* Br6C2CaO6S2 (R-3): PBEsol+D3(BJ) (remark: doubtful) reciprocal of the direction-averaged inverse hole effective mass 1.857 m_e
* Co4Ge4Pt3 (P3m1): DFT-r2SCAN average volume per atom 14.1 A^3/atom